AlLa2Y (space group I-4m2, tetragonal) was studied in DFT-PBEsol, where its resistivity times mean free path, ρλ (along c) equals 13.97 10⁻¹⁶ Ω m².